## ZnGa2SnN4 [Pmm2], V substituting for Sn, 1 in 4
r²SCAN results
total spin moment ms of the cell: 1 μ_B
highest spin magnetic moment among all atomic sites: 0.826 μ_B

## RhCu2Al3 [P-3m1]
GGA-PBEsol results
elastic constant C33: 309.8 GPa
elastic constant C44: 53.50 GPa
ν (Hill average): 0.320
vL (polycrystal): 6.082 km/s
S-wave velocity of the polycrystalline material: 3.131 km/s
θD^el: 444.1 K

## K2PdS2 [Cmc21]
r²SCAN results
E_f: -1.08 eV atom⁻¹

## Co11Pd3 [P3m1]
LDA (VWN) results
near-Fermi-level density of states (DOS, window half-width ≈ 0.4 eV): 1.011 states/eV per atom
spin polarization around the Fermi energy: -48.32 %
highest spin magnetic moment among all atomic sites: 1.751 μ_B

## ordered PbS₀.₆Se₀.₄(100) surface [C2/m], 12.2 Å film
r²SCAN results
CBM depth below vacuum: 3.88 eV

## As2 Li4 Sr1 [R-3m], bismuth incorporated on the arsenic sublattice (Bi_As), 1 in 14
HSE results
theoretical width of the largest electronic gap close to EF: 1.435 eV
theoretical energy gap between occupied and unoccupied states: 1.435 eV

## CuBS2 [I-42d], Ni substituting for Cu, 1 in 8
DFT-LDA results
total spin moment ms of the cell: 0.998 μ_B
highest spin magnetic moment among all atomic sites: 0.603 μ_B

## SrAu4ZnIn, (100) film, about 7 Å thick
HSE results
near-Fermi-level density of states (DOS, window half-width ≈ 0.2 eV): 0.289 states/eV per atom